DFT results

Within PBE, Y3Pb in Pm-3m is found to have a formation enthalpy of -0.28 eV per atom.